r2SCAN shifted to the HSE06 gap predicts that Tl₂CuF₈ (C2/m, monoclinic) has a principal refractive index at 589 nm (axis nearly normal to the ab plane) of 1.70, a n(589 nm) at 7° from the a axis of 1.77 and an index of refraction along b at a wavelength of 589 nm of 1.78.
r2SCAN shifted to the HSE06 gap + spin-orbit coupling gives RbPaTe₃ (P6₃/mmc, hexagonal) a refractive index for 589 nm light polarised normal to the c axis of 2.66 and a RI at 589 nm (along c) of 2.76.
r2SCAN+rVV10 shifted to the HSE06 gap gives RbTlTe5 (Cm) a n(589 nm) at 41° from the a axis of 2.71, an index of refraction along b at a wavelength of 589 nm of 5.00 and a refractive index at 589 nm at 14° to the c axis of 5.64.
r2SCAN+U shifted to the HSE06 gap gives InCr₂F₆ (C2, monoclinic) a refractive index at 589 nm at 18° to the c axis of 1.65, an index of refraction along b at a wavelength of 589 nm of 1.67 and a n(589 nm) at 17° from the a axis of 1.69.
r2SCAN shifted to the HSE06 gap predicts that SrB₂S₄ (Cccm, orthorhombic) has an a-axis refractive index at 589 nm of 2.32, an index of refraction along b at a wavelength of 589 nm of 2.17 and a RI at 589 nm (along c) of 2.17.
r2SCAN+rVV10 shifted to the HSE06 gap gives Sr3S2I2 (C2/m) a n(589 nm) at 29° from the a axis of 2.01, an index of refraction along b at a wavelength of 589 nm of 2.02 and a refractive index at 589 nm at 21° to the c axis of 2.02.
r2SCAN+rVV10 shifted to the HSE06 gap gives C₁₃H₁₉NO (Cc, monoclinic) a n(589 nm) at 29° from the a axis of 1.63, an index of refraction along b at a wavelength of 589 nm of 1.66 and a refractive index at 589 nm at 25° to the c axis of 1.69.
r2SCAN+rVV10 shifted to the HSE06 gap gives Ba₄SeCl₆ (Imm2, orthorhombic) an a-axis refractive index at 589 nm of 1.90, an index of refraction along b at a wavelength of 589 nm of 1.92 and a RI at 589 nm (along c) of 1.93.
r2SCAN+rVV10 shifted to the HSE06 gap gives Rb4InI5 (I4) a refractive index for 589 nm light polarised normal to the c axis of 1.91 and a RI at 589 nm (along c) of 1.97.
r2SCAN shifted to the HSE06 gap gives CsNaHg₂F₈ (P1̄, triclinic) a 589 nm refractive index along an indicatrix axis inclined at 46° to b of 1.49, a 589 nm refractive index along an indicatrix axis inclined at 45° to b of 1.95 and a refractive index at 589 nm at 44° to the c axis of 2.10.
r2SCAN+U shifted to the HSE06 gap gives strontium cobalt tungstate (C2/m, monoclinic) a n(589 nm) at 56° from the a axis of 2.22, an index of refraction along b at a wavelength of 589 nm of 2.23 and a refractive index at 589 nm at 21° to the c axis of 2.23.
r2SCAN+U shifted to the HSE06 gap gives Cs₂ZnNiF₆ (R3̄m, rhombohedral) a refractive index for 589 nm light polarised normal to the c axis of 1.58 and a RI at 589 nm (along c) of 1.59.